DFT results

When carobbiite (potassium fluoride) (at 2.5 GPa) is calculated with PBEsol (remark: doubtful), the orientationally averaged effective hole mass (harmonic average) is 2.456 m_e.